Computed values

Compound	Space group	Method	Result
Rb₂InGaBr₆	Fm-3m	r²SCAN+rVV10	minimum In–Br interatomic distance 2.68 Å; minimum Ga–Br interatomic distance 2.86 Å; minimum Rb–Br interatomic distance 3.92 Å
BiNi₂Te₃	R-3m	r²SCAN+rVV10	absorption cross section per unit volume of a small sphere in water from 400 to 700 nm 20 μm²/μm³; absorption cross section per unit volume of a small sphere in water from 700 to 1350 nm 5.6 μm²/μm³